Task: estimate the HSE06 (partly with r2SCAN force constants) + T-matrix and Boltzmann transport result for O replacing As in zinc-blende AlAs in F-43m, cubic (charge -1, O relaxed off the site, no free-carrier scattering, 1e20 defects/cm³) (remark: the same calculation in r2SCAN missed its lab check on dopants that give free carriers).
Answer: mean rate of pure mass-difference scattering of phonons by defects at 0.5 THz 0.0095 ns⁻¹, mean rate of pure mass-difference scattering of phonons by defects at 1 THz 0.15 ns⁻¹, mean rate of pure mass-difference scattering of phonons by defects at 1.5 THz 0.81 ns⁻¹, mean rate of pure mass-difference scattering of phonons by defects at 2 THz 2.8 ns⁻¹, mean rate of pure mass-difference scattering of phonons by defects at 3 THz 20 ns⁻¹ and mean rate of pure mass-difference scattering of phonons by defects at 4 THz 59 ns⁻¹